Compound & Method & Remark & Result \\
\hline
F diffusion along the Σ5 (001) twist grain boundary in bcc Mo & DFT (r2SCAN) & this method missed its lab check & Q along [310] (formation + migration) 0.70 eV; Q along [$\bar{1}$30] (formation + migration) 0.70 eV; activation energy in the easiest direction minus the bulk value 0.13 eV; segregation-corrected activation energy difference, Q$_{gb}$ + E$_{seg}$ − Q$_{bulk}$ (easiest direction) -2.33 eV \\
transgranular (lattice) diffusion of Hf in fcc Cu & DFT (r2SCAN) & this method missed its lab check & activation energy of diffusion, E$_a$, with any defect formation energy included 1.65 eV \\
Mn diffusion along the (10$\bar{1}$2)[1$\bar{2}$10] symmetric tilt grain boundary in hcp Ru & RPBE & the same calculation in r2SCAN missed its lab check & Q along [1$\bar{2}$10] (formation + migration) 3.51 eV; Q along [10$\bar{1}$$\bar{1}$] (formation + migration) 3.95 eV \\